DFT results

Within DFT-HSE06, the complex formed by indium-site tin and an indium vacancy defect in bixbyite indium(III) oxide in Ia-3 (charge -1, spin 1/2, on the In site with 6 O at a mean 2.18 Å and the In site with 6 O at a mean 2.19 Å, about C1 symmetry, nucleus: In with 6 O at 2.12 to 2.23 Å, 4.7 Å from the atom with the most spin) (remark: this charge is never the stable one; the isotropic part lacks core polarization) is found to have a ¹¹⁵In HFC tensor principal value closest to zero of -17.1 MHz, an A(¹¹⁵In) principal value (second largest in magnitude) of -19.9 MHz and a largest-magnitude principal value of the ¹¹⁵In hyperfine tensor of -20.2 MHz.
The complex formed by indium-site tungsten and an indium vacancy defect in IGZO in P2/m (Ga and Zn ordered in rows, charge +1, spin 1/2, on the In site with 6 O at a mean 2.19 Å and the In site with 6 O at a mean 2.19 Å, about C1 symmetry, nucleus: In with 6 O at 2.12 to 2.25 Å, 2.22 Å from the atom with the most spin) was studied in DFT-HSE06 (remark: the isotropic part lacks core polarization), where its ¹¹⁵In HFC tensor principal value closest to zero equals -81.7 MHz, its A(¹¹⁵In) principal value (second largest in magnitude) equals -82.7 MHz and its largest-magnitude principal value of the ¹¹⁵In hyperfine tensor equals -88.9 MHz.